When α-NaAlO2 in R-3m (+2.4% biaxial strain in the (0001) plane) is calculated with PBE (remark: doubtful), the lowest optical phonon at the zone centre (negative if imaginary) is 183.5 cm⁻¹.
When MgCu2-type Al2La (P = 6 GPa) is calculated with PBEsol, the lowest optical phonon at the zone centre (negative if imaginary) is 114.4 cm⁻¹.